[PBEsol+DMFT] Cs2LiCoC6N6 in Fm-3m: largest long-lived d-shell local moment in the paramagnetic state = 0.000 μB, largest instantaneous d-shell moment m_inst = 1.255 μB
[PBEsol+DMFT] CrMnPt6 in P4/mmm, -1% (110) biaxial strain: largest long-lived d-shell local moment in the paramagnetic state = 3.957 μB, largest instantaneous d-shell moment m_inst = 4.063 μB